Calculated properties

bare m-HfO₂(1̄11) surface, ordered monolayer of the phosphonic acid C6H7O3P (R-PO(OH)2 → RPO3H* + H*, R = phenyl, H* on a surface anion); r2SCAN+rVV10 on rev-vdW-DF2 geometries (remark: this kind of calculation missed its lab check; at one density or more, a proton has passed between the heads, so the equation gives their average form; at one density or more, protons moved, so the layer isn't quite the equation's product); packing density with the lowest energy per molecule (out of 2.29 and 4.58): 2.29 molecules/nm²
Ir(PF₃)₄* → Ir(PF₃)₃* + PF₃* on Al/Ir-terminated IrAl(110); harmonic transition-state theory on r2SCAN+rVV10//rev-vdW-DF2 (remark: the same calculation in rev-vdW-DF2 missed its lab check on barriers; the saddle is mainly another motion than the bond's breaking); log10 of the forward rate constant in s⁻¹ (200 °C): 11.6; log10 of the forward rate constant in s⁻¹ (300 °C): 11.7; log10 of the forward rate constant in s⁻¹ (400 °C): 11.7; log10 of the backward rate constant in s⁻¹ (300 °C, per site at unit coverages): -9.9
adsorbed H₂O₂ on a bare β-Ga₂O₃ (010) surface, adsorbed without dissociation, 0.73/nm²; r2SCAN+rVV10 (remark: the surface is metastable, as it has a lower form; at best metastable, as a reacted form is lower in r2SCAN+rVV10); shortest bond from adsorbate O to surface Ga: 2.07 Å; shortest hydrogen bond (O-H···O, from the adsorbate's H to the acceptor): 1.64 Å; largest change in O-H bond length on adsorption: 0.062 Å; largest change in O-O bond length on adsorption: 0.023 Å
the gas-phase ion-pair formation e⁻ + Zn(EtCp) → Zn⁺ + EtCp⁻ + e⁻; ωB97M-V//ωB97X-D3(BJ) (remark: not checked against measurements); thermochemical threshold energy at 0 K: 8.32 eV
a-InGaZnO (In:Ga:Zn = 2:1:1), Ga atom (bonded to 4 O; 3.48 Å from the defect) (the lower in shift of 2 such) at interstitial H (charge +1; as a hydroxyl; nearest metals Zn at 2.3 Å, Zn at 2.3 Å, In at 2.6 Å, Ga at 2.8 Å and In at 3.0 Å); DFT (r2SCAN) (remark: not checked against measurements; a learned potential made the glass; without the cell's charged background, about 0.2 eV higher per unit of positive charge; with the core hole its sign may differ); initial-state Ga 1s binding-energy shift (relative to its element's mean in the defect-free film): 0.28 eV; initial-state Ga 1s binding-energy shift (relative to the same atom without the defect): -0.04 eV
the reaction MoOCl3* + AlH3* → AlH3Cl* + MoOCl2* on Mo(110); harmonic transition-state theory on rev-vdW-DF2 (remark: this method missed its lab check on barriers; only an estimate, as no saddle converged; further bonds break past the saddle); log10 of the forward rate constant in s⁻¹ (200 °C, per site at unit coverages): 3.6; log10 of the forward rate constant in s⁻¹ (300 °C, per site at unit coverages): 5.1; log10 of the forward rate constant in s⁻¹ (400 °C, per site at unit coverages): 6.2
gas-phase dissociative electron attachment e⁻ + InHMeCl → InHMe + Cl⁻; CCSD(T)//ωB97X-D3(BJ) (remark: not checked against measurements); thermochemical threshold energy at 0 K: 0.74 eV
a-TiO₂ with an OH site density of 4.1 sites/nm², dicarbonyl(cyclopentadienyl)(ethyl)ruthenium adsorbed, 10 Pa gas pressure, 1.46 nm² cell; transition-state theory on rev-vdW-DF2//r2SCAN+rVV10 (remark: not checked against measurements; one patch of a glass that a learned potential made); log10 of the equilibrium fractional coverage by the intact molecule, ignoring reactions (250 °C): -7.0